{"compound": "hydroxylated monoclinic HfO2(-111) surface (2.3 terminal OH/nm², 2.3 bridging OH/nm²)", "system": "C atom (bonded to 2 H, O and C) of intact adsorbed SiMe3(OEt), coverage 0.76 per nm²", "method": "r2SCAN ΔSCF on r2SCAN+rVV10 geometries", "remark": "not checked against measurements", "core-level C 1s binding-energy shift (relative to C bonded to 2 H, O and C in gaseous SiMe3(OEt)) [eV]": -0.39, "initial-state part of the C 1s shift (relative to C bonded to 2 H, O and C in gaseous SiMe3(OEt)) [eV]": 0.82, "final-state (screening) part of the C 1s shift (relative to C bonded to 2 H, O and C in gaseous SiMe3(OEt)) [eV]": -1.21}
{"compound": "uncovered (0001) face of ruthenium", "system": "C atom (in C13H17HfO; bonded to 3 H and C; C-C 1.49 Å) of reacted Hf(MeCp)2Me(OMe) (split into C13H17HfO (on Ru) and CH3 (on Ru)), coverage 0.63 per nm²", "method": "RPBE ΔSCF on r2SCAN+rVV10 geometries", "remark": "not checked against measurements; other products may be lower", "core-level C 1s binding-energy shift (relative to C bonded to 3 H and C in gaseous Hf(MeCp)2Me(OMe), after adding the adsorbate-free surface's work function) [eV]": -0.69}
{"compound": "am-SiO2 with a surface concentration of 4.1 Si-CH3 moieties per nm²", "system": "C atom (in C3H6O; bonded to 3 H and C; one of 2 alike) of reacted acetone (turned into C4H9O (with CH3 from the slab, on Si)), coverage 0.69 per nm²", "method": "PBEsol ΔSCF on r2SCAN+rVV10 geometries", "remark": "not checked against measurements; one small patch, and a learned potential made the glass; other products may be lower", "core-level C 1s binding-energy shift (relative to C bonded to 3 H and C in gaseous acetone) [eV]": -1.28}
{"compound": "hydroxylated α-Al2O3(0001), with 15.3 bridging OH per nm²", "system": "C atom (in C4H12NSi; bonded to N and 3 C) of the adsorbed product of the step O-H* + SiH2(NHtBu)2 → O-SiH2(NHtBu)* + tBuNH2, coverage 0.73 per nm²", "method": "HSE06 ΔSCF on r2SCAN+rVV10 geometries", "remark": "not checked against measurements; the product may have lower forms", "core-level C 1s binding-energy shift (relative to C bonded to N and 3 C in gaseous SiH2(NHtBu)2) [eV]": -0.69}
{"compound": "Ir(111), with a quarter layer of O in fcc hollows (2×2)", "system": "C atom (in C10H9Ru; bonded to H, 2 C and Ru; one of 9 alike) of the adsorbed product of the step RuCp2 → C10H9Ru* + H* (RuCp2 dissociates at a C-H bond of a ring), coverage 0.98 per nm²", "method": "PBEsol ΔSCF on r2SCAN+rVV10 geometries", "remark": "not checked against measurements; the product may have lower forms", "C 1s core-electron binding energy shift (ΔCEBE) from C attached to H, 2 C and Ru in an isolated RuCp2 molecule after adding the work function of the surface without adsorbate [eV]": -0.03}
{"compound": "bare CoSi2(111) slab whose topmost trilayer is Si–Co–Si", "system": "C atom (bonded to O, and to Co of the surface) of intact adsorbed CO, coverage 0.91 per nm²", "method": "RPBE ΔSCF on r2SCAN+rVV10 geometries", "remark": "not checked against measurements", "C 1s binding energy shift relative to C bonded to O in gas-phase CO (work function of the adsorbate-free surface added) [eV]": -5.21}
{"compound": "bare Mo(110)", "system": "C atom (in C6H5CoO; bonded to H, 2 C and Co; one of 5 alike) of the adsorbed product of the step CoCp(CO)2 → Co(C5H5)(CO)* + CO*, coverage 0.89 per nm²", "method": "r2SCAN ΔSCF on r2SCAN+rVV10 geometries", "remark": "not checked against measurements; the product may have lower forms", "core-level C 1s binding-energy shift (relative to C bonded to H, 2 C and Co in gaseous CoCp(CO)2, after adding the adsorbate-free surface's work function) [eV]": -1.47, "initial-state part of the C 1s shift (relative to C bonded to H, 2 C and Co in gaseous CoCp(CO)2, after adding the adsorbate-free surface's work function) [eV]": 0.69, "final-state (screening) part of the C 1s shift (relative to C bonded to H, 2 C and Co in gaseous CoCp(CO)2, after adding the adsorbate-free surface's work function) [eV]": -2.16}
{"compound": "4H-SiC", "space_group": "P63mc", "system": "interstitial C next to interstitial N, 4H polytype, charge +1, on the Si site with 4 C at 1.89 to 1.90 Å and the C site with 4 Si at 1.88 to 1.90 Å, atom: C with 2 C at 1.34 to 1.42 Å and 1 Si at 1.71 Å, part of the defect", "method": "PBEsol ΔSCF on r2SCAN geometries", "remark": "such values missed their lab check", "C 1s core-level binding energy shift relative to the average over C sites in the perfect crystal [eV]": 0.72}